First-principles data

Formula, Space group, Theory, Result
Rh3Ru, "Pm-3m, cubic", DFT-r2SCAN, mean Bader basin volume (Ru) 13.5 Å³; mean Bader basin volume (Rh) 13.7 Å³
AlMoB4, "Immm, orthorhombic", DFT-r2SCAN, mean Bader basin volume (Mo) 12.4 Å³; mean Bader basin volume (Al) 4.0 Å³; mean Bader basin volume (B) 8.7 Å³
elemental antimony (Sb), "Cmce, orthorhombic", r²SCAN+rVV10, mean Bader basin volume (Sb) 31.9 Å³
PaFrB2O6, "Pmn2_1, orthorhombic", DFT-r2SCAN, mean Bader basin volume (Fr) 42.7 Å³; mean Bader basin volume (Pa) 16.0 Å³; mean Bader basin volume (B) 1.8 Å³; mean Bader basin volume (O) 18.6 Å³
Fe2LiRbBr8, "C2/m, monoclinic", r²SCAN+U+rVV10, mean Bader basin volume (Rb) 30.1 Å³; mean Bader basin volume (Li) 3.9 Å³; mean Bader basin volume (Fe) 12.4 Å³; mean Bader basin volume (Br) 39.2 Å³
ZnNb4Ti4, "I4/mmm, tetragonal", DFT-r2SCAN, mean Bader basin volume (Ti) 12.9 Å³; mean Bader basin volume (Nb) 20.4 Å³; mean Bader basin volume (Zn) 19.3 Å³
MgMn2I6, C2/m, r²SCAN+U+rVV10, mean Bader basin volume (Mg) 6.5 Å³; mean Bader basin volume (Mn) 13.6 Å³; mean Bader basin volume (I) 45.5 Å³
La3BeVS7, P63, DFT-r2SCAN, mean Bader basin volume (La) 21.0 Å³; mean Bader basin volume (Be) 2.0 Å³; mean Bader basin volume (V) 9.6 Å³; mean Bader basin volume (S) 27.7 Å³
RuCuF6, "P-1, triclinic", r²SCAN+U, mean Bader basin volume (Cu) 9.0 Å³; mean Bader basin volume (Ru) 10.4 Å³; mean Bader basin volume (F) 13.3 Å³
V3Cr7, C2/m, DFT-r2SCAN, mean Bader basin volume (V) 11.6 Å³; mean Bader basin volume (Cr) 13.4 Å³
InAuMg, "F-43m, cubic", DFT-r2SCAN, mean Bader basin volume (Mg) 7.0 Å³; mean Bader basin volume (Au) 35.0 Å³; mean Bader basin volume (In) 25.2 Å³
CoEr5Sb2, "Pnma, orthorhombic", r²SCAN+rVV10, mean Bader basin volume (Er) 19.2 Å³; mean Bader basin volume (Co) 28.9 Å³; mean Bader basin volume (Sb) 37.6 Å³